When Mn2Ir4GaAl (P4/mmm, tetragonal) is calculated with DFT (r2SCAN), the DOS within ~0.2 eV of EF is 0.559 states/eV per atom, the spin polarisation near the Fermi level is 86.98 %, the largest local magnetic moment (spin contribution) is 3.785 μ_B and the orbital magnetic moment of the most magnetic element is 0.075 μ_B.
When U2Pt2Sn (P4/mbm, tetragonal) is calculated with DFT (r2SCAN), the net spin moment is 0.9 μB/atom.
In experiments on ZnTe (cubic (Td), F-43m), the electron mass is 0.12 m_e (single crystal). We ran WC on wurtzite ZnTe (P6_3mc, hexagonal) and found that its electron effective mass is 0.08 m_0.
When Ag2ZnSiO4 (I-4, tetragonal) is calculated with AM05, the electron effective mass is 0.28 m_0.
When pyrochlore Lu2Pt2O7 is calculated with DFT (PBEsol), the photon energy at which the absorption coefficient reaches 10 μm⁻¹ is 2.881 eV, the power reflection coefficient at 589 nm is 26.67 %, the refractive index at 589 nm is 3.135, the 589 nm extinction coefficient is 0.059 and the refractive index at 193 nm is 1.887.
We ran PET-OMat-S (machine-learned potential) on Mn2Pd2Ni3 (C2/m) (remark: without LO-TO splitting) and found that its highest phonon wavenumber at q = 0 (without LO–TO splitting) is 265 cm-1.
When HfSiO4 (amorphous) is measured, the band gap is 6.0 eV. We ran GW (G0W0 from PBEsol) on HfSiO4 (Cmmm, orthorhombic) and found that its computed Eg is 3.9 eV.
We ran DFT (PBEsol) on HfSi3C4 (Amm2) and found that its lowest optical-branch frequency at the BZ center (negative for an imaginary mode) is 130.6 cm-1.